Calculated properties

## OH-terminated α-cristobalite SiO2(101) with 4.9 single Si-OH groups per nm², band of the O-H stretch of weakly hydrogen-bonded OH bonded to Si (one mode per cell) at the reacting site after the step O-H* + Hf(MeCp)2Me(OMe) → O-Hf(MeCp)2Me* + MeOH, cell area 1.6 nm²
rev-vdW-DF2 results
remark: such values missed their lab check in r2SCAN+rVV10; the product may have lower forms
vibrational frequency in the harmonic approximation: 3596 cm-1

## Ir (Fm-3m, #225), (111) cleavage with Hf replacing Ir atoms at the fracture plane, hafnium sheet concentration 3.91/nm², equivalent to 1 in every 4 primitive planar cells, neutral supercell, split at an interlayer distance of 2.22 Å
r2SCAN meta-GGA results
tensile stress across the cleavage plane when rigidly opened by 0.25 Å: 35.0 GPa
tensile stress across the cleavage plane when rigidly opened by 0.45 Å: 41.0 GPa
tensile stress across the cleavage plane when rigidly opened by 0.65 Å: 38.5 GPa
tensile stress across the cleavage plane when rigidly opened by 0.9 Å: 31.1 GPa
tensile stress across the cleavage plane when rigidly opened by 1.4 Å: 16.5 GPa
tensile stress across the cleavage plane when rigidly opened by 2.2 Å: 4.82 GPa

## dissociation of adsorbed CH3CHC into CH2CHC* and H* on Si-terminated Mo5Si3(110)
optB88-vdW//rev-vdW-DF2 results
remark: not checked against measurements
reaction energy with each species adsorbed separately: 0.01 eV

## amorphous Ga-Zn-O with Ga:Zn = 1:5, O vacancy holding one H (charge 0; as H on metal; the missing O was bonded to 5 Zn; nearest metals Zn at 2.0 Å, Zn at 2.2 Å, Zn at 2.2 Å, Zn at 2.4 Å and Zn at 2.4 Å)
HSE06 hybrid DFT results
remark: not checked against measurements; a learned potential made the glass; it may ionize in a larger cell
energy with respect to the mean of the two adjacent charge states (positive means this state is never stable): 0.28 eV

## monoclinic HfO2, Cu–Mg complex (Cu_i–Mg_Hf), charge 0, spin 1/2, about C1 symmetry, nucleus: Cu with 4 O at 1.90 to 1.95 Å, 1 Mg at 2.46 Å and 1 Hf at 2.65 Å, part of the defect and with the most spin
PBEsol on HSE06 geometries results
remark: transition-metal guests' couplings missed their lab check; much of the isotropic part may be the PAW potential's error; the orbital term is left out, and may be large
A_iso(⁶³Cu): -227 MHz

## Hf0.5Zr0.5O2 (polar orthorhombic, No. 29) doped with La on 3.12% of cation sites and H on 1.56% of anion sites, cell and ions relaxed to zero stress, single Zr16Hf15LaO63H SQS cell, single-domain state, 1 along the long axis, 3 along P measured from the fluorite phase
r2SCAN meta-GGA results
remark: not checked against measurements
elastic modulus C11: 353 GPa
elastic modulus C22: 390 GPa
elastic modulus C33: 381 GPa
elastic modulus C23: 128 GPa
elastic modulus C13: 104 GPa
elastic modulus C12: 137 GPa

## S monomer on Cu(100)
r2SCAN+rVV10 results
minimum adatom–Cu distance at the TS of the lowest-barrier hop: 2.14 Å
perpendicular height at the transition state for the most favourable hop, referenced to the clean surface's highest atom: 1.70 Å
Bader partial charge at the lowest-barrier hop's transition state: -0.65 e
abs(μ_spin) on the adatom (Hirshfeld, easiest-hop saddle): 0.00 μB

## amorphous Si3N4 with NH2 and NH surface densities of 4.3 and 4.3 nm⁻², etch step (*N)2(*NH)SiF + HF(g) → (*N)2SiF2 + *NH2 (HF breaking the Si-N back bond (to *NH)), cleavage of the 1.70 Å bond of the Si initially coordinated by F at 1.61 Å and N at 1.70, 1.78 and 1.82 Å, cell area 1.16 nm²
HSE06-D3(BJ)//r2SCAN+rVV10 results
remark: not checked against measurements; a proton is already shared or passed in the adsorbed state; one patch of a glass that a learned potential made; one site of one small amorphous model; the surface is metastable, as it has a lower form
energy of adsorption before reaction (negative = favourable): -0.71 eV

## O vacancy with added 2 H near the interface of SiO2 on Si0.5Ge0.5(001) strained to Si, located in Si0.5Ge0.5, interface 1 at a distance of 0.3 Å
TASK results
remark: one site in one model; one charge is only metastable; the same calculation in HSE06 missed its lab check
defect transition level (+2/+1) above E_V of Si0.5Ge0.5: -0.27 eV
defect transition level (+2/0) above E_V of Si0.5Ge0.5: -1.66 eV
defect transition level (+1/0) above E_V of Si0.5Ge0.5: -3.05 eV

## Ru (P63/mmc, #194), periodically ordered alloy containing 1 Rh_Ru per 16 Ru lattice sites, modeled as electrically neutral Ru15Rh in a P-6m2 cell
RPBE results
average lattice constant a (per host unit cell): 2.735 Å
mean cell parameter c, normalised to the host cell: 4.315 Å

## I in place of one Ti atom 2.2 Å below the TiN(100) surface
rev-vdW-DF2 results
remark: this method missed its lab check on pure metals; run without spin, though it may be magnetic; metastable, as the impurity lies over 1 eV lower away from the site
substitution energy of I for Ti (I referenced to gas-phase HI minus ½ H2, Ti to solid Ti): 12.25 eV
solute segregation energy (zero at the corresponding site 4.2 Å deep, negative where this site is more stable): 0.81 eV

## α-Al2O3(0001) slab with a fluorinated surface holding 10.2 F per nm², ligand transfer F* + SiCl2(CH3)2 → Cl* + SiFCl(CH3)2, which hands Cl to a top Al atom (originally bonded to 2 O and 2 F), 1.37 nm² surface cell
HSE06-D3(BJ)//r2SCAN+rVV10 results
remark: not checked against measurements; the starting site has a lower form
most strongly bound state energy found, relative to the isolated reactants: -1.23 eV
reaction energy from the most strongly bound state found to the separated products: 0.94 eV

## bare Ta(110), ordered monolayer of the phosphonic acid C11H25O3P (R-PO(OH)2 → RPO3H* + ½ H2, R = undecyl), 5.21 molecules per nm², 2 per cell
BEEF-vdW on rev-vdW-DF2 geometries results
remark: not checked against measurements
monolayer formation energy per molecule from the uncoated substrate and the vapor (negative values favorable): -3.07 eV
work function of the bare surface: 5.01 eV

## AlN, O–O complex (ON–ON), charge -1, spin 1/2, about C1 symmetry, nucleus: N with 4 Al at 1.87 to 1.93 Å, 1.93 Å from the atom with the most spin
DD-PBE0 on HSE06 geometries results
remark: this charge is never the stable one
¹⁴N isotropic hyperfine coupling constant: 27.2 MHz
axial part b of the ¹⁴N hyperfine interaction (A∥ = a_iso + 2b): 1.85 MHz
C_Q(¹⁴N): 0.20 MHz
net spin within the atom's Voronoi cell: 0.049 electrons

## hydroxylated rutile SnO2(110), with 4.7 terminal OH and 4.7 bridging OH per nm², adsorbed product of the step O-ZnEt* + H2O → O-Zn(OH)* + C2H6 (earlier: ZnEt2 binds at O-H and loses Et as C2H6), coverage 0.78 per nm²
r2SCAN on r2SCAN+rVV10 geometries results
remark: the product may have lower forms
ΔE_vac (adsorbate-covered minus adsorbate-free surface): 0.14 eV

## argutite (GeO2), vacancy–As complex (VGe–AsGe), charge -2, spin 1/2, about C1 symmetry, nucleus: Ge with 6 O at 1.74 to 1.97 Å, 1.91 Å from the atom with the most spin
PBEsol on HSE06 geometries results
⁷³Ge quadrupolar coupling constant: 29.7 MHz
net spin within the atom's Voronoi cell: -0.007 electrons